First-principles data

1. Al4RuCo2Pt in I4/mmm: GGA-PBEsol (remark: doubtful: the cell and its end members may not have kept one structure) excess enthalpy over a mechanical mixture of P4/mmm PtCo3Al4 and P4/mmm PtRu3Al4 -7.606 meV per atom